Computed values

Calculations on orthorhombic MoNi2Rh (Pnma, No. 62) with r²SCAN yield a unscreened plasma energy of free electrons of 3.25 eV, a least unscreened plasma energy over polarisations of 2.59 eV, a lowest plasmon of 9.87 eV, a sunlight absorbed by an opaque piece of 34 %, a daylight through a 10 nm film of 7 % and a width of hyperbolic range of 0.00 eV.